Simulation summary

low-density amorphous InGaZnO4 (5.53 g/cm³), O atom (bonded to 1 In, 1 Ga and 1 Zn at 1.82 to 2.12 Å), sample 1, generated by quenching, no defect introduced | HSE06 on r²SCAN geometries (remark: such values missed their lab check; a learned potential made the glass) | quadrupole coupling C_Q of ¹⁷O: 5.03 MHz
amorphous oxide of In and Ga in the atomic ratio 1:2, O atom (bonded to 1 In and 2 Ga at 1.83 to 2.11 Å), sample 1, generated by quenching, no defect introduced | r2SCAN meta-GGA (remark: such values missed their lab check; a learned potential made the glass) | quadrupole coupling C_Q of ¹⁷O: 4.85 MHz | field-gradient asymmetry η: 0.09
amorphous oxide of Ga and Zn in the atomic ratio 1:2, O atom (bonded to 2 Ga and 1 Zn; to 2 Ga and 2 Zn without the defect; 2.93 Å from the defect) at an O vacancy holding two H (charge 0; as two H on metals; the missing O was bonded to 2 Ga and 1 Zn; nearest metals Ga at 1.8 Å, Zn at 2.0 Å, Zn at 2.5 Å, Zn at 2.6 Å and Zn at 3.5 Å) | HSE06 on r²SCAN geometries (remark: such values missed their lab check; a learned potential made the glass; includes a lasting rearrangement of the glass) | quadrupole coupling C_Q of ¹⁷O: 4.48 MHz
a-InGaZnO (In:Ga:Zn = 4:2:3), O atom (bonded to 2 In, 1 Ga and 1 Zn; to 2 In and 1 Ga without the defect; 2.76 Å from the defect) at an O vacancy holding one H (charge +1; as H on metal; the missing O was bonded to 1 In, 1 Ga and 2 Zn; nearest metals Zn at 1.8 Å, Zn at 2.1 Å, In at 2.5 Å, Ga at 2.9 Å and Zn at 3.4 Å) | LAK on r²SCAN geometries (remark: such values missed their lab check; a learned potential made the glass) | quadrupole coupling C_Q of ¹⁷O: -3.16 MHz
a-InGaZnO (In:Ga:Zn = 3:1:2), O atom (bonded to 4 In; 3.30 Å from the defect) at interstitial H (charge +1; as a hydroxyl; nearest metals Zn at 2.3 Å, Zn at 2.5 Å, Zn at 2.5 Å, In at 2.6 Å and In at 2.7 Å) | HSE06 on r²SCAN geometries (remark: such values missed their lab check; a learned potential made the glass; the sign means little, as η is near 1) | quadrupole coupling C_Q of ¹⁷O: 0.83 MHz
a-InGaZnO (In:Ga:Zn = 3:2:1), O atom (bonded to 3 In and 1 Zn; 2.36 Å from the defect) at interstitial H (charge -1; as H on metal; nearest metals In at 1.9 Å, In at 1.9 Å, Zn at 2.7 Å, In at 3.2 Å and In at 3.3 Å) | r2SCAN meta-GGA (remark: such values missed their lab check; a learned potential made the glass; usually not the lowest form at this charge) | quadrupole coupling C_Q of ¹⁷O: -1.73 MHz | field-gradient asymmetry η: 0.80
amorphous In-Ga-Zn oxide (In:Ga:Zn = 1:2:1), O atom (bonded to 2 In and 1 Ga; 2.85 Å from the defect) at an O vacancy holding one H (charge -1; as H on metal; the missing O was bonded to 3 In and 1 Ga; nearest metals Ga at 2.3 Å, In at 2.3 Å, In at 2.4 Å, In at 2.5 Å and Zn at 3.1 Å) | LAK on r²SCAN geometries (remark: such values missed their lab check; a learned potential made the glass; it may ionize in a larger cell; metals trap two of the electrons, and in HSE06 such forms are almost never as stable as charge +1; includes a lasting rearrangement of the glass) | quadrupole coupling C_Q of ¹⁷O: -4.61 MHz
a-InGaZnO (In:Ga:Zn = 2:3:1), O atom (bonded to 3 Ga; 2.75 Å from the defect) at an O vacancy (charge 0; the missing O was bonded to 1 In and 2 Ga; nearest metals In at 1.4 Å, Ga at 2.0 Å, Ga at 2.5 Å, Zn at 3.5 Å and Ga at 3.5 Å) | LAK on r²SCAN geometries (remark: such values missed their lab check; a learned potential made the glass) | quadrupole coupling C_Q of ¹⁷O: 4.97 MHz
amorphous oxide of In and Ga in the atomic ratio 1:1, O atom (bonded to 1 In and 2 Ga; 2.89 Å from the defect) at an O vacancy holding one H (charge +1; as H on metal; the missing O was bonded to 3 In and 1 Ga; nearest metals Ga at 1.8 Å, In at 2.3 Å, In at 2.4 Å, Ga at 3.2 Å and In at 3.3 Å) | HSE06 on r²SCAN geometries (remark: such values missed their lab check; a learned potential made the glass) | quadrupole coupling C_Q of ¹⁷O: 3.94 MHz
a-InGaZnO (In:Ga:Zn = 5:1:6), O atom (neighbours Ga at 1.91 Å (which has 3 O), Zn at 1.96 Å (4 O), Zn at 2.02 Å (4 O), Zn at 2.05 Å (4 O); 2.48 Å from the defect) at an O vacancy (charge 0; the missing O was bonded to 1 In, 1 Ga and 2 Zn; nearest metals Ga at 1.5 Å, In at 2.0 Å, Zn at 2.1 Å, Zn at 2.8 Å and Zn at 2.9 Å) | r2SCAN meta-GGA (remark: such values missed their lab check; a learned potential made the glass) | quadrupole coupling C_Q of ¹⁷O: -1.00 MHz | field-gradient asymmetry η: 0.69
a-InGaZnO (In:Ga:Zn = 1:1:4), O atom (bonded to 1 In, 1 Ga and 2 Zn; 3.45 Å from the defect) at interstitial H (charge -1; as H on metal; nearest metals Ga at 1.5 Å, Ga at 2.3 Å, Zn at 2.5 Å, Zn at 3.0 Å and Ga at 3.1 Å) | LAK on r²SCAN geometries (remark: such values missed their lab check; a learned potential made the glass; usually not the lowest form at this charge) | quadrupole coupling C_Q of ¹⁷O: 2.42 MHz
a-InGaZnO (In:Ga:Zn = 1:3:2), O atom (bonded to 1 Ga and 3 Zn; to 1 Ga and 2 Zn without the defect; 3.37 Å from the defect) at an O vacancy holding one H (charge -1; as H on metal; the missing O was bonded to 1 Ga and 3 Zn; nearest metals Ga at 1.6 Å, Zn at 1.6 Å, Ga at 2.0 Å, Ga at 3.2 Å and Ga at 3.3 Å) | HSE06 on r²SCAN geometries (remark: such values missed their lab check; a learned potential made the glass; it may ionize in a larger cell; metals trap two of the electrons, and in HSE06 such forms are almost never as stable as charge +1) | quadrupole coupling C_Q of ¹⁷O: -4.19 MHz